First-principles data

1. WTa<sub>3</sub>N<sub>4</sub> (No. 187), substitutional vanadium on the tantalum site (site 2 of 2), 1/12 substitution: DFT-r2SCAN substitution energy -0.1 eV
2. GeBi2S2Te2, Br substituting for S (6-fold site) in a sheet, 1 in 8: DFT-PBE (remark: doubtful: it includes the strain energy of another functional's geometry) substitution energy 0.3 eV
3. Mg2AgCuAs2 (P-4m2), Ge substituting for As, 1 in 8: DFT-PBE substitution energy 0.6 eV
4. CuC<sub>2</sub>N<sub>2</sub>S<sub>2</sub>, Fe<sub>Cu</sub> in a sheet, 1/5 substitution: RPBE (remark: not the ground state; doubtful: it includes the strain energy of another functional's geometry) substitution energy -1.0 eV
5. ZnPt<sub>2</sub>La (No. 194), In<sub>Zn</sub> (site 1 of 3), 1/6 substitution: DFT-PBE (remark: doubtful: it includes the strain energy of another functional's geometry) substitution energy 0.7 eV
6. ordered Hf<sub>0.5</sub>Zr<sub>0.5</sub>N (No. 187), P<sub>N</sub>, 1/18 substitution: DFT (LDA) substitution energy 4.1 eV
7. Mg2VBr6 (P-31m), Mn substituting for Mg, 1 in 6: BLYP (remark: doubtful: it includes the strain energy of another functional's geometry) substitution energy 2.1 eV
8. RuBiO<sub>3</sub> (No. 161), Sn<sub>Bi</sub>, 1/6 substitution: DFT-PBE (remark: doubtful: it includes the strain energy of another functional's geometry) substitution energy -0.3 eV
9. PbCaS<sub>2</sub> (No. 166), Cu<sub>Ca</sub>, 1/7 substitution: PW91 (remark: doubtful: it includes the strain energy of another functional's geometry) substitution energy 5.6 eV
10. ordered Sn<sub>0.125</sub>Ge<sub>0.625</sub>Si<sub>0.25</sub> (No. 156), As<sub>Si</sub> (site 2 of 2), 1/8 substitution: optB86b-vdW (remark: doubtful: it includes the strain energy of another functional's geometry) substitution energy 0.3 eV
11. ordered Sn<sub>0.5</sub>Ge<sub>0.25</sub>Si<sub>0.25</sub> (No. 156), In<sub>Ge</sub> (site 2 of 2), 1/8 substitution: PET-OMAD-S (machine-learned potential) substitution energy 0.5 eV
12. NiPtTi<sub>2</sub>Si<sub>2</sub> (No. 31), Pd<sub>Pt</sub>, 1/4 substitution: AM05 (remark: doubtful: it includes the strain energy of another functional's geometry) substitution energy 0.5 eV
13. NiSi2 (Fm-3m), As substituting for Si, 1 in 16: DFT-PBEsol substitution energy 0.8 eV
14. Be<sub>2</sub>CaGe<sub>2</sub> (No. 129), Zr<sub>Ca</sub>, 1/8 substitution: RPBE (remark: doubtful: it includes the strain energy of another functional's geometry) substitution energy 1.0 eV
15. germanium(II) sulfide (GeS) (No. 160), C<sub>Ge</sub>, doped at 1 in 16, biaxially strained by -3% in the (0001) plane: DFT-PBEsol (remark: doubtful: it relaxed to a cell whose proportions differ from the given one's by over 8%) substitution energy 3.8 eV
16. MoNb<sub>2</sub>TiSi<sub>8</sub> (No. 21), Ga<sub>Si</sub> (next to 1 Mo, 3 Nb, 9 Si and 1 Ti), 1/16 substitution: DFT-r2SCAN substitution energy 0.2 eV
17. Y2InN3 (I4/mmm), Sn substituting for In, 1 in 5: DFT-PBEsol substitution energy 0.7 eV
18. cubic indium(III) phosphide (No. 216), Hg<sub>In</sub>, 1/16 substitution: PET-OMAD-S (machine-learned potential) substitution energy 1.1 eV
19. InTe, Zn substituting for In in a sheet, 1 in 18: PET-OMat-S (machine-learned potential) substitution energy 0.3 eV
20. ZrSSe (No. 74), Te<sub>Se</sub>, 1/8 substitution: MACE-MPA-0 (machine-learned potential) substitution energy 0.7 eV
21. ordered WS<sub>1.5</sub>Se<sub>0.5</sub> (No. 156), P<sub>S</sub> (site 3 of 3), 1/12 substitution: PET-OMat-S+D3(BJ) (machine-learned potential) substitution energy 1.4 eV
22. Ga4SnO8 (C2/m), Al substituting for Ga (4-fold site), 1 in 8: PET-MAD-S 1.6 (machine-learned potential) substitution energy -2.9 eV
23. InAl2GaO6 (R3), Sn substituting for In, 1 in 4: DFT-PBE substitution energy 1.5 eV
24. pyrite-type palladium diselenide, I<sub>Se</sub>, 1/16 substitution: DFT-r2SCAN substitution energy 0.8 eV